compound	symmetry	case	functional	remark	result
orthorhombic CoSmGe2(001) surface	Immm	without spin polarization	DFT-r2SCAN	-	work function φ 2.6 eV
cubic PdTi6Ge	Pm-3	-	DFT-r2SCAN	the magnetic order is undecided	highest magnetic moment on any atom 0.06 μ_B; magnetisation μ0M 0.05 T; absolute DOS spin polarization at EF 14 %; ferromagnetic stabilization energy relative to the lowest competing magnetic order 1 meV per magnetic atom
monoclinic SiTeSe	P21/c	-	r²SCAN+D4	-	bulk modulus B 13 GPa
orthorhombic HfSiO4	Cmcm	Na_i defect	r²SCAN, against HSE06's band edges	-	EC − ED 0.56 eV; trap depth of the deepest defect level, relative to the nearest band edge 0.56 eV
orthorhombic Bi5Y3O8I8	Cmm2	-	r²SCAN+rVV10	-	E_form -1.8 eV/atom
monoclinic Pb4Ca3S7	C2/m	-	DFT-HSE06	-	theoretical minimum vertical gap between the valence and conduction bands 2.29 eV
Mn7SiSb2	I4mm	-	DFT-r2SCAN	-	mass density 6.67 g/cm³; energy above the convex hull of competing phases 30 meV atom⁻¹; cohesive energy (E_coh) 3.42 eV/atom; electronic density of states at the Fermi level N(EF) 0.43 per eV per atom
monoclinic PdZn8Cd15Mg8O32	C2/m	-	r²SCANh	-	theoretical electronic band gap 1.1 eV
monoclinic CuNdS2	P21/c	-	DFT-r2SCAN	4f moments left out	net magnetic moment μ 0.0 μB/atom
tetragonal Al6W24BaB24	P-42m	-	DFT-r2SCAN	-	bulk modulus B 191 GPa
tetragonal U8PtSr7Ba16O48	I4/mmm	-	DFT-HSE06	-	theoretical electronic band gap 2.9 eV
triclinic TcB6O12	P-1	start: HSE06	G0W0 from HSE06	-	G0W0 quasiparticle band gap with an HSE06 starting point 2.38 eV; minimum spin-conserving direct band gap (HSE06+G0W0) 2.39 eV; spin splitting of the conduction band edge (HSE06+G0W0) 0.36 eV; valence band edge spin splitting (HSE06+G0W0) 1.28 eV
CaCu4O5	Pmmn	-	r²SCAN+U+rVV10	-	highest magnetic moment on any atom 0.65 μ_B; magnetisation μ0M 0.00 T; ferromagnetic stabilization energy relative to the lowest competing magnetic order -127 meV per magnetic atom
orthorhombic NiSrO2	Pmmm	-	r²SCAN+U	-	net magnetic moment μ 0.0 μB/atom
rhombohedral Th3SrCN3	R3m	-	DFT-HSE06	-	net magnetic moment μ 0.0 μB/atom
rhombohedral In3Te4	R-3m	-	r²SCAN+rVV10	-	shear modulus 17 GPa; Young's modulus 43 GPa
monoclinic Mg16AgCa7F48	C2/m	-	r²SCAN0	-	atomic volume 13 Å3/atom
NiSeO4	Cmcm	start: HSE06	DFT (HSE06)	-	Eg (HSE06 starting point for G₀W₀) 4.46 eV
Ca5Pd7O12	Pmma	-	r²SCANh	-	atomic volume 12 Å3/atom
orthorhombic ReLaB4(010) surface	Pbam	-	r²SCAN+rVV10	-	work function φ 3.3 eV
trigonal Nb2NiBa3O9	P-3m1	-	DFT-HSE06	-	theoretical electronic band gap 4.3 eV
triclinic KTiO2(OH)·H2O(210) surface	P1	-	DFT-r2SCAN	-	surface energy per unit area 0.3 J/m²
hexagonal Ni2Zr5	P63/mmc	-	DFT-r2SCAN	-	mass density 7.01 g/cm³; energy above the convex hull of competing phases 103 meV atom⁻¹; cohesive energy (E_coh) 5.55 eV/atom; electronic density of states at the Fermi level N(EF) 1.18 per eV per atom
Y5Co4Ga3	Pm	-	DFT-r2SCAN	-	bulk modulus B 70 GPa